{"formula": "GaAs", "sg": "F-43m", "case": "Ga_As at the As core of the 90° Shockley partial dislocation, Burgers vector 1/6⟨112⟩, line along ⟨110⟩, glide plane (111), core structure: glide set, with the double-period reconstruction, one defect per 16.0 Å of line", "xc": "HSE06 on r2SCAN geometries", "remark": "not checked against measurements; includes the potential of a charged line, which depends on the cell", "core-site defect level (-1/-2) above bulk Ev [eV]": 0.52}
{"formula": "SiC", "sg": "P63mc", "case": "vacancy on the C sublattice at the Si core of the 30° Shockley partial in the basal plane, 4H polytype, Burgers vector 1/3⟨1-100⟩, line along ⟨11-20⟩, glide plane (0001), core structure: glide set, with its core atoms paired along the line, one defect per 12.3 Å of line", "xc": "r2SCAN", "remark": "not checked against measurements", "charge transition level ε(-1/-2) in the bulk, relative to the VBM [eV]": 2.36}
{"formula": "Si", "sg": "Fd-3m", "case": "interstitial potassium atom at a pure-edge Lomer dislocation, Burgers vector 1/2⟨110⟩, line along ⟨110⟩, glide plane (001), core structure: 5/7 ring, one defect per 15.4 Å of line", "xc": "r2SCAN", "remark": "not checked against measurements; the crystal between the cell's cores is strongly sheared", "charge transition level ε(+1/-1) in the bulk, relative to the VBM [eV]": 0.56}
{"formula": "GaN", "sg": "P63mc", "case": "oxygen on the nitrogen sublattice at a threading screw dislocation with b = [0001], pure screw, b = [0001] along its own line, minimum-energy core found, single defect in a cell 10.4 Å long along the line", "xc": "r2SCAN", "remark": "not checked against measurements", "core-site defect level (+1/-1) above bulk Ev [eV]": 1.82}
{"formula": "AlN", "sg": "P63mc", "case": "N vacancy at the threading screw (c-type) dislocation, pure screw, b = [0001] along its own line, minimum-energy core found, single defect in a cell 10.0 Å long along the line", "xc": "r2SCAN", "remark": "not checked against measurements", "core-site defect level (+1/0) above bulk Ev [eV]": 2.70, "core-site defect level (0/-1) above bulk Ev [eV]": 2.87, "charge transition level ε(+3/+2) in the bulk, relative to the VBM [eV]": 0.15, "charge transition level ε(+2/+1) in the bulk, relative to the VBM [eV]": 0.39, "charge transition level ε(+1/0) in the bulk, relative to the VBM [eV]": 3.60, "charge transition level ε(0/-1) in the bulk, relative to the VBM [eV]": 4.27}
{"formula": "Ge", "sg": "Fd-3m", "case": "copper replacing germanium at the Shockley partial of 30° character, Burgers vector 1/6⟨112⟩, line along ⟨110⟩, glide plane (111), core structure: glide set, with its core atoms paired along the line, one defect per 16.1 Å of line", "xc": "r2SCAN", "remark": "not checked against measurements", "charge transition level ε(0/-1) in the bulk, relative to the VBM [eV]": 0.06, "charge transition level ε(-1/-2) in the bulk, relative to the VBM [eV]": 0.25}